We ran r²SCAN+U on Mg2MnCrO6 (P1, triclinic) and found that its net spin moment is 0.50 μ_B/atom.
When BeCO3 (beryllium carbonate) (P-6, hexagonal) is calculated with HSE06, the net spin moment is 0.00 μ_B/atom.
When CsCo2Se2 (I4/mmm, tetragonal) is calculated with r2SCAN, the net spin moment is 0.00 μ_B/atom.
We ran r2SCAN on RbCu2TaSe4 (Ama2) and found that its net spin moment is 0.00 μ_B/atom.
When Ba3Yb2O5Cl2 (I4/mmm) is calculated with r²SCAN+rVV10 (remark: the magnetic order is undecided), the net spin moment is 0.00 μ_B/atom.
We ran r2SCAN on GdBi (Fm-3m) and found that its net spin moment is 0.00 μ_B/atom.
When ZnPtS2 (P42/mmc) is calculated with HSEsol, the net spin moment is 0.00 μ_B/atom.
When Li4Fe3MoO8 (R-3m) is calculated with r²SCAN+U, the net spin moment is 0.75 μ_B/atom.
When CdSn2 (P6/mmm, hexagonal) is calculated with r2SCAN, the net spin moment is 0.00 μ_B/atom.
We ran r²SCAN+rVV10 on NaBiPd2F8 (I422, tetragonal) and found that its net spin moment is 0.00 μ_B/atom.
We ran r2SCAN on TlCr3V2S8 (Cm, monoclinic) and found that its net spin moment is 0.00 μ_B/atom.
We ran HSE06 on Ba2TiTeO6 (P4mm, tetragonal) and found that its net spin moment is 0.00 μ_B/atom.